{"formula": "BeHg3S4", "sg": "P-43m", "xc": "M06-SX", "computed band gap [eV]": 1.54}